Task: estimate the r2SCAN meta-GGA result for Pd16Se3 (No. 21).
Answer: mass per unit volume 9.99 g/cc, energy above the convex hull of competing phases 49 meV/atom, cohesive energy of the solid 3.94 eV atom⁻¹ and Fermi-level density of states 1.29 per eV per atom